Simulation summary

1. strontium manganese gallium oxide (SrMnGa₂O₆) in C2/c: r²SCAN+U (remark: the magnetic order is undecided) net magnetic moment 0.00 μB per atom
2. tin niobium oxide (SnNb₂O₇) in Cm: DFT-r2SCAN net magnetic moment 0.00 μB per atom
3. nickel niobium oxide (Ni₃NbO₆) in P2/c: r²SCAN+U (remark: the magnetic order is undecided) net magnetic moment 0.10 μB per atom
4. cesium zirconium fluoride (CsZr₂F₉) in I4/mcm: r²SCAN+rVV10 net magnetic moment 0.00 μB per atom
5. holmium chromium oxide (Ho₃CrO₆) in R3̄: r²SCAN+U (remark: 4f moments left out; the magnetic order is undecided) net magnetic moment 0.30 μB per atom
6. CoAlB3O7(OH) in Fmm2: DFT-r2SCAN net magnetic moment 0.00 μB per atom
7. SnCrSeO₄ in P1: r²SCAN+U+rVV10 net magnetic moment 0.08 μB per atom
8. magnesium tin phosphide (MgSnP₂) in Pna2₁: DFT-r2SCAN net magnetic moment 0.00 μB per atom
9. Co-Ni-In compound Co₂Ni₃In in Cm: DFT-r2SCAN (remark: the magnetic order is undecided) net magnetic moment 0.89 μB per atom
10. SbAsSe₃ in P3₁: r²SCAN+rVV10 net magnetic moment 0.00 μB per atom
11. silver zinc tin sulfide (Ag₃Zn₃Sn₂S₆) in I4̄3m: r²SCAN+rVV10 net magnetic moment 0.00 μB per atom
12. hexagonal cupric selenide: r²SCAN+rVV10 net magnetic moment 0.00 μB per atom
13. Ti-Cd compound TiCd₂ in P6/mmm: optB86b-vdW net magnetic moment 0.00 μB per atom
14. barium niobium cobalt arsenide (BaNb₂Co₂As₄) in Imma: DFT-r2SCAN net magnetic moment 0.00 μB per atom
15. sodium antimony hexafluoride in Fm3̄m: DFT-r2SCAN net magnetic moment 0.00 μB per atom
16. Mg₃SbP in R3̄: r²SCAN+rVV10 net magnetic moment 0.00 μB per atom
17. AlB2-type niobium diboride: DFT-r2SCAN net magnetic moment 0.00 μB per atom
18. scandium zirconium oxide (Sc₂ZrO₅) in P2₁/c: DFT-r2SCAN net magnetic moment 0.00 μB per atom
19. La-Rh-Pt compound La₃Rh₂Pt in P2₁/m: DFT-r2SCAN net magnetic moment 0.00 μB per atom
20. kesterite-type CZSiS: DFT-r2SCAN net magnetic moment 0.00 μB per atom
21. niobium manganese carbide (Nb₃MnC) in P4/nmm: DFT-r2SCAN (remark: the magnetic order is undecided) net magnetic moment 0.07 μB per atom
22. C₂N₂S in Pbca: HSE06+D3 net magnetic moment 0.00 μB per atom
23. Rh₂ZnSiS₆ in P4₁2₁2: r²SCAN+rVV10 net magnetic moment 0.00 μB per atom
24. Ag-Au-Zn-Al compound AgAu₆Zn₂Al in P4/mmm: r²SCAN+rVV10 net magnetic moment 0.00 μB per atom
25. AlO₄N in P6₃/m: DFT-r2SCAN net magnetic moment 0.00 μB per atom
26. niobium vanadium oxide (NbV₇O₈) in C2/m: r²SCAN+U net magnetic moment 0.00 μB per atom
27. h-indium manganite in P6₃cm: r²SCAN+U (remark: the magnetic order is undecided) net magnetic moment 0.27 μB per atom
28. Y4Ge in P-1: DFT-r2SCAN net magnetic moment 0.00 μB per atom
29. SrAgTiNbO6 in I-4: DFT-r2SCAN net magnetic moment 0.00 μB per atom
30. indium molybdenum oxide (In₂MoO₅) in I4̄: r²SCAN+U net magnetic moment 0.25 μB per atom
31. strontium erbium ruthenium oxide (Sr₃Er₂Ru₁₂O₃₆) in R3̄m: DFT-r2SCAN (remark: 4f moments left out) net magnetic moment 0.00 μB per atom
32. copper rhenium oxide (Cu₃Re₂O₁₀) in R3̄m: r²SCAN+U (remark: the magnetic order is undecided) net magnetic moment 0.07 μB per atom